Crystal	Symmetry	Case	Method	Result	lab value
BeGa2SnAs4	I-42m	(110) surface	r2SCAN	surface energy σ 0.8 J/m^2	-
hexagonal aluminium nitride	P6₁22	-	an optimally tuned hybrid	calculated band gap 2.8 eV	AlN (wurtzite, P63mc): band gap = 6.2 eV (300 K, direct)